* Ni(CH2CHCH2)Cp adsorbed on Ni-terminated δ-Ni2Si(100) (axes b < a < c) precovered with 3.8 Cl per nm², 1.05 nm² cell: rev-vdW-DF2 shortest bond from adsorbate Ni to surface Si 2.34 Å, shortest bond from adsorbate Ni to surface Ni 2.62 Å, shortest bond from adsorbate C to surface Ni 2.05 Å, longest C-C bond length within the adsorbate 1.47 Å, longest Ni-C bond length within the adsorbate 2.20 Å
* NiCl2 adsorbed on (111)-oriented, Ni/Si-terminated NiSi after prior adsorption of 5.2 CH3 per nm², 1.16 nm² cell: rev-vdW-DF2 (remark: the layer rearranges into a higher form than its reference, and a lower one may exist; it may split as it lands) shortest bond from adsorbate Ni to surface Si 2.27 Å, shortest bond from adsorbate Ni to surface Ni 2.52 Å, shortest bond from adsorbate Cl to surface Ni 2.41 Å, shortest bond from adsorbate Cl to surface Si 2.19 Å, longest Ni-Cl bond length within the adsorbate 2.52 Å
* NiCp(NO) adsorbed on Si-terminated NiSi2(111) precovered with 7.8 H per nm², 1.15 nm² cell: rev-vdW-DF2 (remark: the layer rearranges into a higher form than its reference, and a lower one may exist) shortest bond from adsorbate Ni to surface Si 2.19 Å, shortest bond from adsorbate N to surface Si 1.81 Å, shortest bond from adsorbate N to surface Ni 2.02 Å, shortest bond from adsorbate O to surface Si 1.72 Å, longest Ni-C bond length within the adsorbate 2.17 Å, longest C-C bond length within the adsorbate 1.44 Å